Calculated properties

## AlN in P63mc, recoiling N atom, wurtzite structure, bonded to 4 Al, 192-atom cell at 0 K, kicked about 3° off [0001], 69° from pointing at a bonded neighbour, on a line that passes 0.2 Å from the Al atom 3.1 Å ahead, one trajectory after a recoil of 74 eV
r2SCAN molecular dynamics results
number of vacant Al sites left: 0.00
number of vacant N sites left: 1
number of atoms left out of place (interstitial, shifted or on another element's site): 2
number of atoms that took a like atom's site: 0.00
final distance of the struck atom from its site: 3.6 Å